r2SCAN+rVV10 predicts that bis(dimethylamino)dimethylsilane adsorbed on amorphous MoO3 with 4.1 OH per nm² (a model of molybdenum's native oxide) (1.46 nm² cell) (remark: an electron probably moves on adsorption; one patch of a glass that a learned potential made; the adsorbed molecule is an ion) has a d(Si_ads–O_surf), shortest of 3.12 Å, a largest relative Si–N bond length change (elongation) in the adsorbed molecule of 3 % and a net molecular charge in the adsorbed state (Bader partitioning) of 0.70 e.